Computed values

- Hf-substituted anatase TiO$_2$ (1 Hf on Ti sites per 8 formula units), pseudomorphic (001) layer, equibiaxial strain +2%, crystal symmetry P2: HSE06 on r2SCAN+rVV10 geometries (remark: not checked against measurements) computed band gap E$_g$ 3.63 eV
- full-Heusler AlScAu$_2$, r2SCAN-relaxed structure: r2SCAN average Fermi velocity 8.27 ×10⁵ m/s
- amorphous InGaZnO4 (cooled at 3 K/ps), Ga atom (bonded to 4 O; 3.17 Å from the defect) at an O vacancy holding two H (charge 0; as two H on metals; the missing O was bonded to 1 In, 1 Ga and 2 Zn; nearest metals Ga at 1.9 Å, Zn at 2.2 Å, In at 2.4 Å, Zn at 2.5 Å and Ga at 3.5 Å): r2SCAN (remark: such values missed their lab check; a learned potential made the glass) ⁷¹Ga C_Q 13.3 MHz, quadrupolar asymmetry 0.24
- diamond cubic Si in Fd-3m, C on Si's site next to a vacancy of Si, charge +1, C3v symmetry, atom: the defect's C, with 3 Si as neighbours: r2SCAN on-site IFC along the stiffest principal axis (rest of the lattice fixed) 19.0 eV/Å², middle eigenvalue of the on-site force-constant matrix with all other atoms held fixed 18.9 eV/Å², on-site IFC (softest axis, other atoms fixed) 5.73 eV/Å²